Within r2SCAN, monoclinic Mo$_{2}$Rh$_{2}$Pt$_{5}$ [C2/m, no. 12] is found to have a mean Bader basin volume V$_{Bader}$ of Mo of 12.4 Å3, a mean Bader basin volume V$_{Bader}$ of Rh of 14.1 Å3 and a mean Bader basin volume V$_{Bader}$ of Pt of 16.2 Å3.
Within r2SCAN, orthorhombic Pd$_{8}$Au$_{2}$Se [Imm2, no. 44] is found to have a PDOS(E$_{F}$) of palladium 4d orbitals per eV per atom of Pd of 0.40, a PDOS(E$_{F}$) of gold 5d orbitals per eV per atom of Au of 0.20 and a PDOS(E$_{F}$) of selenium 4p orbitals per eV per atom of Se of 0.49.
monoclinic Ba$_{6}$AsSe$_{2}$I$_{3}$ [C2/m, no. 12] was studied in r²SCAN+rVV10, where its mean Bader basin volume V$_{Bader}$ of Ba equals 30.3 Å3, its mean Bader basin volume V$_{Bader}$ of As equals 46.7 Å3, its mean Bader basin volume V$_{Bader}$ of Se equals 43.1 Å3 and its mean Bader basin volume V$_{Bader}$ of I equals 52.2 Å3.
Within r2SCAN, tetragonal Pd$_{14}$SnTe [P4/mmm, no. 123] is found to have a ρλ figure of merit along the worst transport axis of 15.1 ×10⁻¹⁶ Ω m².